DFT results

| Compound | Case | Method | Remark | Result |
|---|---|---|---|---|
| SrTiO$_3$-based perovskite alloy with 2 Ba on the Sr sublattice and 2 Hf on the Ti sublattice per 8 formula units | one SQS realization, stress-free, space group Cc, pseudocubic lattice axes a ≤ b ≤ c, monodomain at 0 K, mechanically clamped | r²SCAN+rVV10 with PBEsol's Born charges and ε∞ | this method missed its lab check; seems to include a switch that may be irreversible; the cell is polar, so this may be a frozen ferroelectric's response; omits the quantum motion that keeps real SrTiO3 non-polar | differential permittivity along b averaged over fields from −1 to +1 MV/cm 156; induced polarization ΔP$_b$ at 1 MV/cm (E ∥ b, polarity with the weaker response) 5.62 μC/cm2; ESD at 1 MV/cm along b (stiffer bias polarity) 2.60 J/cm³; P$_{ind}$ along b at 1 MV/cm (softer field polarity) 21.78 μC/cm2; energy stored per unit volume in a 1 MV/cm field along the softer of the ±b directions 5.73 J/cm³ |
| 8-formula-unit perovskite BaTiO$_3$ cell containing 1 La and 1 Li in place of Ba atoms | lowest-energy ordering found, zero-stress cell, space group P4mm, pseudocubic lattice parameters a ≤ b ≤ c, single domain at 0 K under fixed strain | LDA | the same calculation in r2SCAN+rVV10 missed its lab check; the cell is polar, so this may be a frozen ferroelectric's response | differential permittivity along b averaged over fields from −1 to +1 MV/cm 176; field-induced polarization along b at 1 MV/cm 15.53 μC/cm2; stored energy density ∫E dP from 0 to 1 MV/cm along b 5.61 J/cm³ |
| BaTiO$_3$-based perovskite alloy with 4 Nd on the Ba sublattice and 4 Al on the Ti sublattice per 8 formula units | one SQS realization, stress-free, space group Cc, pseudocubic lattice axes a ≤ b ≤ c, monodomain at 0 K, mechanically clamped | GGA-PBEsol | the same calculation in r2SCAN+rVV10 missed its lab check | differential permittivity along c averaged over fields from −1 to +1 MV/cm 68.8; induced dipole moment per unit volume at 1 MV/cm along +c or −c, whichever is dielectrically stiffer 5.49 μC/cm2; electrostatic energy density stored under a c-axis field of 1 MV/cm in the stiffer sense 2.62 J/cm³; change in c-axis polarization on applying 1 MV/cm along c with the softer polarity 6.52 μC/cm2; energy storage density at 1 MV/cm in the softer direction along the c axis 3.22 J/cm³ |
| Ba-alloyed rock-salt CaO containing 2 Ba in place of Ca per 16 formula units | one quasi-random cell, stress-free, space group Fmmm, pseudocubic axes a ≤ b ≤ c, single domain at 0 K and fixed strain | GGA-PBEsol | not checked against measurements | differential permittivity along c averaged over fields from −1 to +1 MV/cm 28.4; induced polarisation along the c axis at 1 MV/cm 2.42 μC/cm2; stored energy density at 1 MV/cm along the c axis 1.21 J/cm³ |
| perovskite SrZrO3 with 1 N for O and 1 F for O in 8 formula units | lowest arrangement found, stress-free, space group P1, pseudocubic axes a ≤ b ≤ c, single domain at 0 K and fixed strain | LDA | not checked against measurements; the cell is polar, so this may be a frozen ferroelectric's response | large-signal ε$_r$ (E ∥ a, ±1 MV/cm) 32.9; dielectric polarisation induced along a by a 1 MV cm⁻¹ field in the lower-permittivity sense 2.82 μC/cm2; energy storage density at 1 MV/cm along the a axis, in the stiffer sense 1.41 J/cm³; induced polarization P$_{ind}$ (1 MV/cm, E ∥ a, softer sense) 2.82 μC/cm2; stored energy density ∫E dP from 0 to 1 MV/cm along a, in the softer sense 1.42 J/cm³ |
| perovskite-type BaTiO$_3$/BaSnO$_3$ superlattice with (110) interfaces | 2 and 2 cation planes in turn, stress-free, space group Pma2, pseudocubic axes a ≤ b, single domain at 0 K and fixed strain | LDA | the same calculation in r2SCAN+rVV10 missed its lab check; the cell is polar, so this may be a frozen ferroelectric's response | cross-plane relative permittivity ε$_r$ between applied fields of ±1 MV/cm 32.7; induced polarization perpendicular to the layers at E = 1 MV/cm 2.81 μC/cm2; dielectric energy density under a field of 1 MV/cm applied normal to the layers 1.40 J/cm³ |
| perovskite CaTiO3 with 1 In for Ti and 1 interstitial H in 8 formula units | lowest arrangement found, stress-free, space group P1, pseudocubic axes a ≤ b ≤ c, single domain at 0 K and fixed strain | r²SCAN+rVV10 with PBEsol's Born charges and ε∞ | this method missed its lab check; the cell is polar, so this may be a frozen ferroelectric's response; r2SCAN+rVV10 overestimates undoped CaTiO3's permittivity | differential permittivity along b averaged over fields from −1 to +1 MV/cm 116; induced polarization ΔP$_b$ at 1 MV/cm (E ∥ b, polarity with the weaker response) 8.27 μC/cm2; ESD at 1 MV/cm along b (stiffer bias polarity) 3.31 J/cm³; P$_{ind}$ along b at 1 MV/cm (softer field polarity) 12.14 μC/cm2; energy stored per unit volume in a 1 MV/cm field along the softer of the ±b directions 4.22 J/cm³ |
| SrTiO$_3$-based perovskite alloy with 6 Nd on the Sr sublattice and 6 Al on the Ti sublattice per 8 formula units | one quasi-random cell, stress-free, space group Amm2, pseudocubic axes a ≤ b ≤ c, single domain at 0 K and fixed strain | LDA | not checked against measurements; omits the quantum motion that keeps real SrTiO3 non-polar | large-signal ε$_r$ (E ∥ a, ±1 MV/cm) 29.8; ΔP$_a$ at E = 1 MV/cm 2.55 μC/cm2; ESD at 1 MV/cm along a 1.27 J/cm³ |
| perovskite (BaTiO$_3$)_8 cell with 1 Ba missing and W occupying 1 of the Ti positions | lowest-energy ordering found, zero-stress cell, space group R3m, pseudocubic lattice parameters a ≤ b ≤ c, single domain at 0 K under fixed strain | GGA-PBEsol | the same calculation in r2SCAN+rVV10 missed its lab check; seems to include a switch that may be irreversible; the cell is polar, so this may be a frozen ferroelectric's response | differential permittivity along c averaged over fields from −1 to +1 MV/cm 130; induced dipole moment per unit volume at 1 MV/cm along +c or −c, whichever is dielectrically stiffer 5.90 μC/cm2; electrostatic energy density stored under a c-axis field of 1 MV/cm in the stiffer sense 2.55 J/cm³; change in c-axis polarization on applying 1 MV/cm along c with the softer polarity 17.02 μC/cm2; energy storage density at 1 MV/cm in the softer direction along the c axis 7.92 J/cm³ |
| perovskite-type CaTiO$_3$/CaHfO$_3$ superlattice with (111) interfaces | 2 and 2 cation planes in turn, stress-free, space group Pc, pseudocubic axes a ≤ b ≤ c, single domain at 0 K and fixed strain | r²SCAN+rVV10 with PBEsol's Born charges and ε∞ | this method missed its lab check; r2SCAN+rVV10 overestimates undoped CaTiO3's permittivity | cross-plane relative permittivity ε$_r$ between applied fields of ±1 MV/cm 52.2; field-induced polarization under 1 MV/cm applied normal to the layers, in the stiffer field sense 4.50 μC/cm2; energy storage density at E = 1 MV/cm perpendicular to the layers, stiffer sense of the field 2.23 J/cm³; induced polarisation at 1 MV/cm normal to the layers, in the softer sense 4.57 μC/cm2; stored energy density at 1 MV/cm applied perpendicular to the layers, softer field sense 2.28 J/cm³ |
| (100)-oriented anatase TiO$_2$/ZrO$_2$ superlattice | 3 and 1 cation planes in turn, stress-free, space group P21/m, the ideal anatase cell's axes, single domain at 0 K and fixed strain | GGA-PBEsol | the same calculation in r2SCAN+rVV10 missed its lab check | cross-plane relative permittivity ε$_r$ between applied fields of ±1 MV/cm 101; induced polarization perpendicular to the layers at E = 1 MV/cm 8.90 μC/cm2; dielectric energy density under a field of 1 MV/cm applied normal to the layers 4.38 J/cm³ |
| perovskite BaZrO3 with 2 Ta for Zr and 1 Ba vacancy in 8 formula units | lowest arrangement found, stress-free, space group R-3m, pseudocubic axes a ≤ b ≤ c, single domain at 0 K and fixed strain | r²SCAN+rVV10 with PBEsol's Born charges and ε∞ | not checked against measurements | differential permittivity along c averaged over fields from −1 to +1 MV/cm 52.1; induced polarisation along the c axis at 1 MV/cm 4.53 μC/cm2; stored energy density at 1 MV/cm along the c axis 2.22 J/cm³ |
| perovskite-phase SrHfO$_3$ with 1 indium substituted for hafnium and 1 hydrogen interstitial for every 8 formula units | 0 K clamped monodomain response, lowest-energy atomic arrangement found, zero-stress geometry in P1, axes a$_{pc}$ ≤ b$_{pc}$ ≤ c$_{pc}$ | LDA | not checked against measurements | differential permittivity along c averaged over fields from −1 to +1 MV/cm 29.5; induced dipole moment per unit volume at 1 MV/cm along +c or −c, whichever is dielectrically stiffer 2.51 μC/cm2; electrostatic energy density stored under a c-axis field of 1 MV/cm in the stiffer sense 1.25 J/cm³; change in c-axis polarization on applying 1 MV/cm along c with the softer polarity 2.52 μC/cm2; energy storage density at 1 MV/cm in the softer direction along the c axis 1.26 J/cm³ |
| Ruddlesden-Popper Sr5Hf4O13 | stress-free, space group Cmc21, the ideal Ruddlesden-Popper cell's axes a ≤ b, single domain at 0 K and fixed strain | r²SCAN+rVV10 with PBEsol's Born charges and ε∞ | not checked against measurements | differential permittivity along b averaged over fields from −1 to +1 MV/cm 27.2; induced polarization ΔP$_b$ at 1 MV/cm (E ∥ b, polarity with the weaker response) 2.31 μC/cm2; ESD at 1 MV/cm along b (stiffer bias polarity) 1.15 J/cm³; P$_{ind}$ along b at 1 MV/cm (softer field polarity) 2.34 μC/cm2; energy stored per unit volume in a 1 MV/cm field along the softer of the ±b directions 1.17 J/cm³ |
| rutile TiO$_2$ with 1 Ti replaced by Sc and 1 by Sb in a supercell of 16 formula units | lowest arrangement found, stress-free, space group Fmmm, the ideal rutile cell's axes a ≤ b, single domain at 0 K and fixed strain | LDA | the same calculation in r2SCAN+rVV10 missed its lab check; functionals disagree on whether it's polar; undoped rutile TiO2 comes out much too soft | differential permittivity along b averaged over fields from −1 to +1 MV/cm 182; field-induced polarization along b at 1 MV/cm 16.05 μC/cm2; stored energy density ∫E dP from 0 to 1 MV/cm along b 6.07 J/cm³ |
| 16-formula-unit rock-salt MgO supercell with 2 Zr_Mg and 4 Li_Mg | lowest-energy ordering found, zero-stress cell, space group C2/m, pseudocubic lattice parameters a ≤ b ≤ c, single domain at 0 K under fixed strain | GGA-PBEsol | not checked against measurements; r2SCAN+rVV10 misses the rise in permittivity seen in real (Be,Mg)O films | large-signal ε$_r$ (E ∥ a, ±1 MV/cm) 14.6; ΔP$_a$ at E = 1 MV/cm 1.20 μC/cm2; ESD at 1 MV/cm along a 0.60 J/cm³ |